Compound, System, Theory, Remark, Energy of the transition state relative to the gas-phase reactant [eV]
SiH₂F₂(ads) → SiH₂F(ads) + F(ads) on Si-terminated C54-phase TiSi₂(111), -, RPBE//rev-vdW-DF2, -, 1.01
bond scission of adsorbed CH₃F that gives CH₃* and F* on copper (111), -, RPBE//rev-vdW-DF2, -, 1.58
decomposition of surface-bound RuO₃ to surface-bound RuO₂ and O on Ru(0001) with 3.9 coadsorbed C atoms per nm², slab cell with a surface area of 1.02 nm², r2SCAN+rVV10//rev-vdW-DF2, the same calculation in rev-vdW-DF2 missed its lab check on clean surfaces' barriers; the search may have missed a lower arrangement of the layer; any barrier to entering the layer is left out, -4.20
reaction Co(EtCp)2* → Co(cyclo[C(CHCH3)CHCHCHCH])(EtCp)* + H* on Al/Co-terminated CoAl(110) precovered with 1.9 CH3CH(CH2)CH3 per nm², slab cell with a surface area of 1.6 nm², optB88-vdW//rev-vdW-DF2, the same calculation in rev-vdW-DF2 missed its lab check on clean surfaces' barriers; the program warned about an electronic state; any barrier to entering the layer is left out, -0.73
reaction Ru(tmm)(CO)3* → Ru(CH2C(CH)CH2)(CO)3* + H* on Al-terminated RuAl(100) precovered with 1.9 tmm per nm², "1.61 nm² cell, tmm: trimethylenemethane", r2SCAN+rVV10//rev-vdW-DF2, the same calculation in rev-vdW-DF2 missed its lab check on clean surfaces' barriers; any barrier to entering the layer is left out, -0.30
the reaction AlClI2* → AlI2* + Cl* on Al/Ni-terminated NiAl(110), -, r2SCAN+rVV10//rev-vdW-DF2, the same calculation in rev-vdW-DF2 missed its lab check, -1.63
Zn(C₂H₅)Cl(ads) → ZnCl(ads) + C₂H₅(ads) on Mo(110), -, rev-vdW-DF2, "this method missed its lab check; only an estimate, as no saddle converged; a reactant or product has no intact minimum", -0.35
reaction AlH2(acac)* → AlH(acac)* + H* on Al-terminated θ-CuAl2(001), acac: acetylacetonate, RPBE//rev-vdW-DF2, -, -0.02
AlHCl₂(ads) → AlCl₂(ads) + H(ads) on IrAl(110) with mixed Al/Ir termination, -, r2SCAN+rVV10//rev-vdW-DF2, the same calculation in rev-vdW-DF2 missed its lab check, -3.23
dissociation of adsorbed HCOOH into adsorbed COOH and H on CH₂CHCH₂-precovered Rh(111) (3.0 CH₂CHCH₂ per nm²), slab cell with a surface area of 1.01 nm², rev-vdW-DF2, this method missed its lab check on clean surfaces' barriers; any barrier to entering the layer is left out, -0.27
SiCl₃OH* → SiCl₃* + OH* on Si-terminated Mo₅Si₃(110), -, RPBE//rev-vdW-DF2, the saddle is mainly another motion than the bond's breaking, 1.01
reaction Ir(EtCp)(cod)* → Ir(cyclo[C(CHCH3)CHCHCHCH])(cod)* + H* on Ir(111) precovered with 5.0 O per nm², "1.61 nm² cell, cod: 1,5-cyclooctadiene", r2SCAN+rVV10//rev-vdW-DF2, the same calculation in rev-vdW-DF2 missed its lab check on clean surfaces' barriers; any barrier to entering the layer is left out, -1.01
H elimination from cyclo[CH₂CH₂CH₂CH₂CH₂]* to give cyclo[CH₂CH₂CH₂CH₂CH]* + H* on the Si-terminated (011) face of PtSi (b < a < c), -, RPBE//rev-vdW-DF2, -, 1.57
SiHCl₃* → SiCl₃* + H* on O-precovered Co/Si-terminated CoSi(100) (7.7 O/nm²), slab cell with a surface area of 1.17 nm², optB88-vdW//rev-vdW-DF2, "the same calculation in rev-vdW-DF2 missed its lab check on clean surfaces' barriers; the layer has a lower arrangement that the search missed; the surface itself rearranges; counts from the reactant's rearranged layer; the barrier may be too low, as DFT didn't follow the whole path", -0.58
surface reaction Si₃H₈_ads → SiH₃SiH₂SiH₂_ads + H_ads on tetragonal MoSi₂(110) terminated by both Mo and Si atoms, -, optB88-vdW//rev-vdW-DF2, the same calculation in rev-vdW-DF2 missed its lab check; it probably has a faster way to split, -2.00
formation of Al(C₂H₅)₂* and CH₃CH(CH₃)O* from Al(CH₃CH(CH₃)O)(C₂H₅)₂* on the Al₃Ti(110) surface terminated by aluminum, -, r2SCAN+rVV10//rev-vdW-DF2, "the same calculation in rev-vdW-DF2 missed its lab check; only an estimate, as no saddle converged; a reactant or product has no intact minimum", -1.47
"CH₃Cl* dissociation into CH₃* + Cl* on ScSi(010) (Sc/Si termination, c < a < b setting)", -, RPBE//rev-vdW-DF2, -, 0.08
surface step SiH₃OC(CH₃)(CHC(CH₃)(O))* → SiH₂OC(CH₃)(CHC(CH₃)(O))* + H* on the Co(0001) surface, -, rev-vdW-DF2, "this method missed its lab check; the path may rise further; it probably has a faster way to split; only an estimate, as no saddle converged; further bonds break past the saddle", -0.64
reaction I2* → 2 I* on Ni-terminated δ-Ni2Si(100) (axes b < a < c), -, rev-vdW-DF2, this method missed its lab check; the saddle is mainly another motion than the bond's breaking; a reactant or product has no intact minimum, -1.40
surface reaction SiH₃OC(CH₃)(CHC(CH₃)(O))(ads) → acac(ads) + SiH₃(ads) on CoSi₂(111) with Si termination, acac: acetylacetonate, RPBE//rev-vdW-DF2, -, 0.84
"TiSi(210) surface reaction SiCl₃CH₃* → SiCl₂CH₃* + Cl* (Si-terminated slab, cell edges b < c < a)", -, RPBE//rev-vdW-DF2, -, 0.73
surface decomposition of SiH₂Br₂* to SiH₂Br* + Br* on the Si termination of tetragonal-phase WSi₂(112), -, RPBE//rev-vdW-DF2, -, 0.44
elementary step Si₂Cl₆* → 2SiCl₃* on silicon-terminated IrSi(011) (indexed with b < a < c), -, RPBE//rev-vdW-DF2, "only an estimate, as no saddle converged", 1.54
reaction NiCp2* → Ni(cyclo[CCHCHCHCH])(Cp)* + H* on Ni/Si-terminated NiSi(111) precovered with 2.6 H per nm², slab cell with a surface area of 1.54 nm², r2SCAN+rVV10//rev-vdW-DF2, the same calculation in rev-vdW-DF2 missed its lab check on clean surfaces' barriers; any barrier to entering the layer is left out, -0.48